First-principles data

Crystal & Case & Method & Remark & Result \\
\hline
OH-terminated amorphous Ta2O5 (4.7 OH/nm²) & reaction O-Hf(NMe2)3* + H2O → O-Hf(NMe2)2(OH)* + HNMe2 (co-reactant's ligand exchange; following O-H* + Hf(NMe2)4 → O-Hf(NMe2)3* + HNMe2; the grafted Hf is bonded to one O and one OH of the surface), 1.27 nm² cell & r2SCAN+rVV10 & one patch of a glass that a learned potential made; the starting surface has a lower form & d(H–N) at the TS (bond formed) 1.58 Å; d(Hf–O) at the TS (bond formed) 3.39 Å; transition-state interatomic distance of the O–H bond broken in the reaction 1.06 Å; transition-state interatomic distance of the Hf–N bond broken in the reaction 2.17 Å; lower bound on ν_imag at the transition state 183 cm-1 \\
hydroxylated (101) surface of α-cristobalite SiO2, 4.9 OH nm⁻², all single silanols & reaction O-Ni(iPr-amd)* + H2 → O-NiH* + HiPr-amd (co-reactant's ligand exchange; following O-H* + Ni(iPr-amd)2 → O-Ni(iPr-amd)* + HiPr-amd; the grafted Ni is bonded to one O and one OH of the surface; iPr-amd = N,N'-diisopropylacetamidinato), 1.63 nm² cell & r2SCAN+rVV10 & the reference surface isn't in its lowest form; the reference surface relaxed to a lower form; the saddle may be that of another motion & d(H–N) at the TS (bond formed) 2.21 Å; d(Ni–H) at the TS (bond formed) 1.64 Å; TS bond length of the H–H bond that is cleaved 0.81 Å; TS bond length of the shorter of the two Ni–N bonds that are cleaved 1.88 Å; transition-state interatomic distance of the Ni–N bond broken in the reaction, larger of two values 2.65 Å; lower bound on ν_imag at the transition state 74 cm-1 \\